Computed values

[r²SCAN+rVV10] (1 0 1) CdSb-type zinc monoarsenide surface: surface energy = 0.8 J/m2
[DFT-r2SCAN] (1 1 1) Ag8 Ba16 O32 Sc7 Y1 surface (I4/mmm, #139): surface energy = 0.9 J/m2
[DFT-r2SCAN] (1 1 0) cadmium orthoborate surface (P-1, #2): surface energy = 0.8 J/m2
[DFT-r2SCAN] (11-20) Al1 As1 Cd1 Te1 surface (R3m, #160): surface energy = 0.3 J/m2
[DFT-r2SCAN] (0001) K1 O8 P3 surface (P-3, #147): surface energy = 0.4 J/m2
[DFT-r2SCAN] (0001) Au5 Cu9 surface (R-3m, #166): surface energy = 1.0 J/m2
[DFT-r2SCAN] (1 0 0) ordered Mg0.2Zn0.8Se surface (I-4, #82): surface energy = 0.6 J/m2
[DFT-r2SCAN] (1 0 1) Au5 In1 K3 surface (Imma, #74): surface energy = 0.4 J/m2
[DFT-r2SCAN] (0 0 1) Co2 Fe1 Y2 surface (Immm, #71): surface energy = 1.2 J/m2
[DFT-r2SCAN] (1 1 1) half-Heusler ScNiSb surface, nonmagnetic calculation (remark: may be polar): surface energy = 1.8 J/m2
[DFT-r2SCAN] (21-31) Ge1 Hf1 Os1 surface (P-62m, #189): surface energy = 2.2 J/m2
[r²SCAN+rVV10] (1 1 0) N1 Ta1 Ti1 surface (P4/nmm, #129): surface energy = 2.4 J/m2
[DFT-r2SCAN] (1 0 1) As1 Bi1 S3 surface (Pnma, #62): surface energy = 0.2 J/m2
[DFT-r2SCAN] (1 1 0) Ge1 In2 N4 Zn1 surface (Pc, #7) (remark: may be polar): surface energy = 1.6 J/m2
[DFT-r2SCAN] (2 1 1) gadolinium ruthenate surface (Fd-3m, #227) (remark: may be polar): surface energy = 1.7 J/m2
[DFT-r2SCAN] (1 1 2) Re1 Ti1 W2 surface (Immm, #71): surface energy = 3.2 J/m2